Computed values

Within DFT-r2SCAN, TiPtCuAu (I$\bar{4}$m2) is found to have a modulus of the gold nuclear quadrupole coupling e²Qq/h of 34.2 MHz and a maximum gold nuclear quadrupole resonance (NQR) frequency of 17.1 MHz.
Y$_{3}$RhIr$_{2}$Sn$_{3}$ (P$\bar{6}$2m) was studied in DFT-r2SCAN, where its modulus of the iridium nuclear quadrupole coupling e²Qq/h equals 883 MHz and its maximum iridium nuclear quadrupole resonance (NQR) frequency equals 442 MHz.
RbIrH2Cl8 (P-1) was studied in r2SCAN+rVV10, where its modulus of the iridium nuclear quadrupole coupling e²Qq/h equals 444 MHz and its maximum iridium nuclear quadrupole resonance (NQR) frequency equals 224 MHz.
Within DFT-r2SCAN, CoIr (C2/m) is found to have a modulus of the iridium nuclear quadrupole coupling e²Qq/h of 129 MHz and a maximum iridium nuclear quadrupole resonance (NQR) frequency of 67.3 MHz.
CrIrPt$_{2}$ (P4mm) was studied in DFT-r2SCAN, where its modulus of the iridium nuclear quadrupole coupling e²Qq/h equals 24.2 MHz and its maximum iridium nuclear quadrupole resonance (NQR) frequency equals 12.1 MHz.
Within DFT-r2SCAN, V$_{2}$Pd$_{9}$Au (P4/mmm) is found to have a modulus of the gold nuclear quadrupole coupling e²Qq/h of 62.7 MHz and a maximum gold nuclear quadrupole resonance (NQR) frequency of 31.3 MHz.
SrAuScTe$_{3}$ (Cmcm) was studied in r2SCAN+rVV10, where its modulus of the gold nuclear quadrupole coupling e²Qq/h equals 87.8 MHz and its maximum gold nuclear quadrupole resonance (NQR) frequency equals 46.0 MHz.
Pt$_{7}$CuGe$_{2}$ (I4/mmm) was studied in DFT-r2SCAN, where its modulus of the germanium nuclear quadrupole coupling e²Qq/h equals 2.78 MHz and its maximum germanium nuclear quadrupole resonance (NQR) frequency equals 0.464 MHz.
BaHg$_{2}$TcF$_{8}$ (P$\bar{1}$) was studied in DFT-r2SCAN, where its modulus of the mercury nuclear quadrupole coupling e²Qq/h equals 499 MHz and its maximum mercury nuclear quadrupole resonance (NQR) frequency equals 250 MHz.
KHgMnCl$_{5}$ (C2/c) was studied in r2SCAN+U+rVV10, where its modulus of the mercury nuclear quadrupole coupling e²Qq/h equals 192 MHz and its maximum mercury nuclear quadrupole resonance (NQR) frequency equals 97.0 MHz.
Ba$_{6}$AuZn$_{2}$N (P2$_{1}$/c) was studied in DFT-r2SCAN, where its modulus of the zinc nuclear quadrupole coupling e²Qq/h equals 3.37 MHz, its maximum zinc nuclear quadrupole resonance (NQR) frequency equals 0.941 MHz, its EFG V$_{zz}$ (N) equals -0.60 ×10²¹ V/m², its N-site field-gradient asymmetry parameter equals 0.65, its modulus of the nitrogen nuclear quadrupole coupling e²Qq/h equals 0.298 MHz and its maximum nitrogen nuclear quadrupole resonance (NQR) frequency equals 0.272 MHz.
SrAuGa (P$\bar{6}$m2) was studied in DFT-r2SCAN, where its modulus of the gold nuclear quadrupole coupling e²Qq/h equals 502 MHz and its maximum gold nuclear quadrupole resonance (NQR) frequency equals 251 MHz.
Ni$_{2}$Cu$_{3}$Au$_{2}$ (C2/m) was studied in DFT-r2SCAN, where its modulus of the gold nuclear quadrupole coupling e²Qq/h equals 39.3 MHz and its maximum gold nuclear quadrupole resonance (NQR) frequency equals 22.6 MHz.
Within DFT-r2SCAN, Ba2Au6GeSi (C2/m) is found to have a modulus of the germanium nuclear quadrupole coupling e²Qq/h of 3.25 MHz and a maximum germanium nuclear quadrupole resonance (NQR) frequency of 0.540 MHz.
Zr$_{3}$Ir$_{2}$AuZn$_{3}$ (P$\bar{6}$2m) was studied in DFT-r2SCAN, where its modulus of the iridium nuclear quadrupole coupling e²Qq/h equals 671 MHz, its maximum iridium nuclear quadrupole resonance (NQR) frequency equals 336 MHz, its EFG V$_{zz}$ (Au) equals 24.0 ×10²¹ V/m², its Au-site field-gradient asymmetry parameter equals 0.00, its modulus of the gold nuclear quadrupole coupling e²Qq/h equals 317 MHz and its maximum gold nuclear quadrupole resonance (NQR) frequency equals 159 MHz.
Sr$_{2}$Ir$_{2}$Al$_{3}$ (C2/m) was studied in DFT-r2SCAN, where its modulus of the iridium nuclear quadrupole coupling e²Qq/h equals 537 MHz and its maximum iridium nuclear quadrupole resonance (NQR) frequency equals 281 MHz.